Computed values

AlH3(N(CH3)3) adsorbate on W(110) / detailed balance with unit sticking on optB88-vdW//rev-vdW-DF2 (remark: the same calculation in rev-vdW-DF2 missed its lab check on binding energies) / base-10 logarithm of the desorption rate constant in s⁻¹ at 200 °C: -20.6 / base-10 logarithm of the desorption rate constant in s⁻¹ at 300 °C: -14.0 / base-10 logarithm of the desorption rate constant in s⁻¹ at 400 °C: -9.3
Hacac adsorbed on Si-terminated CoSi2(111), Hacac: acetylacetone (enol) / detailed balance with unit sticking on r²SCAN+rVV10//rev-vdW-DF2 (remark: the same calculation in rev-vdW-DF2 missed its lab check on binding energies) / base-10 logarithm of the desorption rate constant in s⁻¹ at 200 °C: 7.3 / base-10 logarithm of the desorption rate constant in s⁻¹ at 300 °C: 9.3 / base-10 logarithm of the desorption rate constant in s⁻¹ at 400 °C: 10.7
Al(N(CH3)2)2F adsorbed on Al/Rh-terminated RhAl(110) / detailed balance with unit sticking on r²SCAN+rVV10//rev-vdW-DF2 (remark: the same calculation in rev-vdW-DF2 missed its lab check on binding energies) / base-10 logarithm of the desorption rate constant in s⁻¹ at 200 °C: -11.1 / base-10 logarithm of the desorption rate constant in s⁻¹ at 300 °C: -5.7 / base-10 logarithm of the desorption rate constant in s⁻¹ at 400 °C: -2.0
SiBr4 adsorbed on Si-terminated tetragonal WSi2(112) / detailed balance with unit sticking on optB88-vdW//rev-vdW-DF2 (remark: the same calculation in rev-vdW-DF2 missed its lab check on binding energies) / base-10 logarithm of the desorption rate constant in s⁻¹ at 200 °C: 10.4 / base-10 logarithm of the desorption rate constant in s⁻¹ at 300 °C: 11.3 / base-10 logarithm of the desorption rate constant in s⁻¹ at 400 °C: 12.0
AlH2(CH2CHCH2) adsorbed on Al/Ni-terminated NiAl(110) / detailed balance with unit sticking on rev-vdW-DF2 (remark: this method missed its lab check on binding energies) / base-10 logarithm of the desorption rate constant in s⁻¹ at 200 °C: -4.1 / base-10 logarithm of the desorption rate constant in s⁻¹ at 300 °C: -0.4 / base-10 logarithm of the desorption rate constant in s⁻¹ at 400 °C: 2.3
I2/γ-TiAl(110) (Al-terminated) / detailed balance with unit sticking on r²SCAN+rVV10//rev-vdW-DF2 (remark: the same calculation in rev-vdW-DF2 missed its lab check on binding energies; the slab's lower magnetic state isn't used) / base-10 logarithm of the desorption rate constant in s⁻¹ at 200 °C: 1.9 / base-10 logarithm of the desorption rate constant in s⁻¹ at 300 °C: 4.2 / base-10 logarithm of the desorption rate constant in s⁻¹ at 400 °C: 5.8
AlCl(ads) on Cu(111) / detailed balance with unit sticking on rev-vdW-DF2 (remark: this method missed its lab check on binding energies) / base-10 logarithm of the desorption rate constant in s⁻¹ at 200 °C: -6.5 / base-10 logarithm of the desorption rate constant in s⁻¹ at 300 °C: -2.7 / base-10 logarithm of the desorption rate constant in s⁻¹ at 400 °C: 0.0
CH2CO(ads) on Ir(211) / detailed balance with unit sticking on r²SCAN+rVV10//rev-vdW-DF2 (remark: the same calculation in rev-vdW-DF2 missed its lab check on binding energies) / base-10 logarithm of the desorption rate constant in s⁻¹ at 200 °C: -8.5 / base-10 logarithm of the desorption rate constant in s⁻¹ at 300 °C: -4.1 / base-10 logarithm of the desorption rate constant in s⁻¹ at 400 °C: -1.1
MoO2F(ads) on Mo(111) / detailed balance with unit sticking on rev-vdW-DF2 (remark: this method missed its lab check on binding energies) / base-10 logarithm of the desorption rate constant in s⁻¹ at 200 °C: -50.9 / base-10 logarithm of the desorption rate constant in s⁻¹ at 300 °C: -38.7 / base-10 logarithm of the desorption rate constant in s⁻¹ at 400 °C: -30.1
Al(CH3)2Cl adsorbed on Al/Ir-terminated IrAl(110) / detailed balance with unit sticking on rev-vdW-DF2 (remark: this method missed its lab check on binding energies) / base-10 logarithm of the desorption rate constant in s⁻¹ at 200 °C: -1.3 / base-10 logarithm of the desorption rate constant in s⁻¹ at 300 °C: 2.1 / base-10 logarithm of the desorption rate constant in s⁻¹ at 400 °C: 4.5
SiF2I2 adsorbed on NiSi(111) exposing both Ni and Si atoms / detailed balance with unit sticking on rev-vdW-DF2 (remark: this method missed its lab check on binding energies) / base-10 logarithm of the desorption rate constant in s⁻¹ at 200 °C: 11.6 / base-10 logarithm of the desorption rate constant in s⁻¹ at 300 °C: 12.4 / base-10 logarithm of the desorption rate constant in s⁻¹ at 400 °C: 13.0
SiCl3I* on Si-terminated TiSi2(021) (C49 phase, cell with a < c < b) / detailed balance with unit sticking on rev-vdW-DF2 (remark: this method missed its lab check on binding energies) / base-10 logarithm of the desorption rate constant in s⁻¹ at 200 °C: 12.8 / base-10 logarithm of the desorption rate constant in s⁻¹ at 300 °C: 13.4 / base-10 logarithm of the desorption rate constant in s⁻¹ at 400 °C: 13.7
cyclo[CH(CH(CH3)2)CH2CH2CH(CH3)CH2CH2] adsorbed on Ru(10-15) / detailed balance with unit sticking on rev-vdW-DF2 (remark: this method missed its lab check on binding energies) / base-10 logarithm of the desorption rate constant in s⁻¹ at 200 °C: 3.0 / base-10 logarithm of the desorption rate constant in s⁻¹ at 300 °C: 5.5 / base-10 logarithm of the desorption rate constant in s⁻¹ at 400 °C: 7.2
Al(CH3)3 adsorbed on Rh(111) / detailed balance with unit sticking on RPBE//rev-vdW-DF2 (remark: the same calculation in rev-vdW-DF2 missed its lab check on binding energies) / base-10 logarithm of the desorption rate constant in s⁻¹ at 200 °C: 9.3 / base-10 logarithm of the desorption rate constant in s⁻¹ at 300 °C: 10.8 / base-10 logarithm of the desorption rate constant in s⁻¹ at 400 °C: 11.8
Al(CH3CH(CH2)CH3)2I adsorbed on Al-terminated θ-CuAl2(001) / detailed balance with unit sticking on optB88-vdW//rev-vdW-DF2 (remark: the same calculation in rev-vdW-DF2 missed its lab check on binding energies) / base-10 logarithm of the desorption rate constant in s⁻¹ at 200 °C: -0.6 / base-10 logarithm of the desorption rate constant in s⁻¹ at 300 °C: 2.7 / base-10 logarithm of the desorption rate constant in s⁻¹ at 400 °C: 4.9
surface-bound SiCl2I2 on silicon-terminated TaSi2(10-12) / detailed balance with unit sticking on optB88-vdW//rev-vdW-DF2 (remark: the same calculation in rev-vdW-DF2 missed its lab check on binding energies) / base-10 logarithm of the desorption rate constant in s⁻¹ at 200 °C: 10.8 / base-10 logarithm of the desorption rate constant in s⁻¹ at 300 °C: 11.8 / base-10 logarithm of the desorption rate constant in s⁻¹ at 400 °C: 12.5
Si3H8/HfSi(210) (Si termination, lattice parameters b < c < a) / detailed balance with unit sticking on rev-vdW-DF2 (remark: this method missed its lab check on binding energies; an adsorbate has partly split) / base-10 logarithm of the desorption rate constant in s⁻¹ at 200 °C: -7.5 / base-10 logarithm of the desorption rate constant in s⁻¹ at 300 °C: -2.7 / base-10 logarithm of the desorption rate constant in s⁻¹ at 400 °C: 0.6
[AlBr(CH3CH(CH2)CH3)2] adsorbed on Al3Ta(110) terminated by a layer of Al atoms / detailed balance with unit sticking on rev-vdW-DF2 (remark: this method missed its lab check on binding energies; some starts fell apart, so it may be short-lived) / base-10 logarithm of the desorption rate constant in s⁻¹ at 200 °C: 1.1 / base-10 logarithm of the desorption rate constant in s⁻¹ at 300 °C: 4.2 / base-10 logarithm of the desorption rate constant in s⁻¹ at 400 °C: 6.4
Al(N(CH₃)₂)2Cl adsorbed on a (100)-oriented, aluminum-terminated RuAl substrate / detailed balance with unit sticking on RPBE//rev-vdW-DF2 (remark: the same calculation in rev-vdW-DF2 missed its lab check on binding energies) / base-10 logarithm of the desorption rate constant in s⁻¹ at 200 °C: 4.2 / base-10 logarithm of the desorption rate constant in s⁻¹ at 300 °C: 6.9 / base-10 logarithm of the desorption rate constant in s⁻¹ at 400 °C: 8.9
Al(dmap)(CH3)2 adsorbed on Ni(111), dmap: 1-dimethylamino-2-propoxide / detailed balance with unit sticking on rev-vdW-DF2 (remark: this method missed its lab check on binding energies) / base-10 logarithm of the desorption rate constant in s⁻¹ at 200 °C: 5.7 / base-10 logarithm of the desorption rate constant in s⁻¹ at 300 °C: 7.8 / base-10 logarithm of the desorption rate constant in s⁻¹ at 400 °C: 9.2
SiH3CH3 adsorbed on Ni-terminated δ-Ni2Si(100) (axes b < a < c) / detailed balance with unit sticking on r²SCAN+rVV10//rev-vdW-DF2 (remark: the same calculation in rev-vdW-DF2 missed its lab check on binding energies) / base-10 logarithm of the desorption rate constant in s⁻¹ at 200 °C: -5.6 / base-10 logarithm of the desorption rate constant in s⁻¹ at 300 °C: -1.8 / base-10 logarithm of the desorption rate constant in s⁻¹ at 400 °C: 0.9
surface-bound MoOI on silicon-terminated tetragonal MoSi2(112) / detailed balance with unit sticking on rev-vdW-DF2 (remark: this method missed its lab check on binding energies) / base-10 logarithm of the desorption rate constant in s⁻¹ at 200 °C: -43.1 / base-10 logarithm of the desorption rate constant in s⁻¹ at 300 °C: -32.3 / base-10 logarithm of the desorption rate constant in s⁻¹ at 400 °C: -24.7
CH3CHNCH3 adsorbed on Ru/Si-terminated CsCl-type RuSi(110) / detailed balance with unit sticking on rev-vdW-DF2 (remark: this method missed its lab check on binding energies) / base-10 logarithm of the desorption rate constant in s⁻¹ at 200 °C: 5.9 / base-10 logarithm of the desorption rate constant in s⁻¹ at 300 °C: 7.7 / base-10 logarithm of the desorption rate constant in s⁻¹ at 400 °C: 9.0
surface-bound SiH3Cl on silicon-terminated Mo3Si(110) / detailed balance with unit sticking on r²SCAN+rVV10//rev-vdW-DF2 (remark: the same calculation in rev-vdW-DF2 missed its lab check on binding energies) / base-10 logarithm of the desorption rate constant in s⁻¹ at 200 °C: -0.7 / base-10 logarithm of the desorption rate constant in s⁻¹ at 300 °C: 2.4 / base-10 logarithm of the desorption rate constant in s⁻¹ at 400 °C: 4.5